Cs2CaH4 in I4/mmm
functional: HSE06
theoretical bandgap: 4.05 eV